Simulation summary

Na2AuCoO4 [Pm] (+2% biaxial strain in the (100) plane) was studied in PBEsol, where its net magnetization equals 0.00 μB per atom. Cr2Te [Cmcm] was studied in r2SCAN (remark: doubtful: it includes the strain energy of another functional's geometry), where its formation energy equals 0.26 eV/atom. In2Pd2AgAu [No. 156] was studied in AM05, where its N(E) within ~0.2 eV of E_F equals 0.380 states/eV per atom. AlCu2Co2Ti3 [No. 25] was studied in r2SCAN, where its N(E) within ~0.2 eV of E_F equals 0.754 states/eV per atom, its spin polarisation near the Fermi level equals -4.94 % and its maximum local spin moment equals 1.407 Bohr magnetons. Within PBEsol, Al5InSbAs5 [No. 156] (at 4 GPa) is found to have an energy at which optical absorption first reaches 10 per micrometre of 2.558 eV, an optical reflectivity at a wavelength of 589 nm of 35.15 %, a refractive index at 589 nm of 3.905, a k at 589 nm of 0.166, a refractive index at 193 nm of 1.128 and a k at 193 nm of 2.589. AlFe4Hf5 [No. 123] was studied in HISS (remark: doubtful), where its spin polarisation near the Fermi level equals 29.19 %. TaNb2Ni2Al7 [Cm] (+3% uniaxial strain along [010]) was studied in HSEsol, where its N(E) within ~0.4 eV of E_F equals 0.388 states/eV per atom. VS2 [No. 42] was studied in PBEsol+DMFT, where its long-time d-shell moment in the paramagnet (maximum over sites) equals 0.460 Bohr magnetons, its largest instantaneous d-shell moment m_inst equals 1.804 Bohr magnetons and its quasi-particle mass in units of the bare band mass equals 1.469. As measured, unstrained CdSiP2 (I-42d) has a band gap of 2.2 eV. CdSiP2 [No. 122] (-1.5% biaxial strain in the (001) plane) was studied in TASK, where its calculated bandgap energy equals 2.27 eV. RuCrV2N4 [No. 156] was studied in PBEsol+DMFT, where its long-time d-shell moment in the paramagnet (maximum over sites) equals 0.274 Bohr magnetons, its largest instantaneous d-shell moment m_inst equals 1.900 Bohr magnetons and its quasi-particle mass in units of the bare band mass equals 1.303. Au7In2Ga2 [C2/m] was studied in PBEsol, where its Debye temperature from elastic wave velocities equals 150.1 K. Within LAK, GaAlNSb [P2/m] (remark: doubtful) is found to have a N(E) within ~0.2 eV of E_F of 0.193 states/eV per atom.